Simulation summary

Task: estimate the LDA result for oxygen on the chlorine site (OCl) (6-fold site) in Tl$_{5}$Cl$_{3}$Br$_{2}$ (C2/m, no. 12) (16.7% O doping).
Answer: net μ$_{spin}$ per cell 0.989 Bohr magnetons and highest spin moment of any atom 0.313 Bohr magnetons

Q: What does r2SCAN+D3(BJ)-ATM give for the (010) facet of SrCa$_{5}$O$_{6}$ (C2/m, no. 12) (10.3 Å thin film)?
A: The ionisation energy is 3.85 eV.

Q: What does r²SCAN give for a (001) film of LaRhAl2 (about 11 Å thick (on the ordered crystal's own axes), with In for the outermost Al)?
A: The electron work function is 3.98 eV.

Task: estimate the HSE06 result for the (11$\bar{2}$0) facet of Y$_{2}$BiTe (R$\bar{3}$m, no. 166) (4.4 Å thin film).
Answer: electron work function 3.23 eV